DFT results

MgO (Fm-3m), Li on Mg's site by DD-RSH-CAM → off-centre displacement of the Li atom at charge +1 0.37 Å